DFT results

With GGA-PBEsol, we obtain for Rh5Ni4 (C2/m, #12) an average Rh-site bond length (12 nearest neighbors) of 2.587 Å.
Calculations on Rh8AgAu (P2/m, #10) with r²SCAN yield an average Rh-site bond length (12 nearest neighbors) of 2.717 Å.